When a Ti-for-Bi substitution (Ti_Bi) in rhombohedral dibismuth triselenide (space group No. 166) is calculated with r2SCAN+rVV10, the shortest Ti–Se separation, defect charge +1 is 2.55 Å and the off-center distance of the Ti dopant, charge state +1 is 0.19 Å.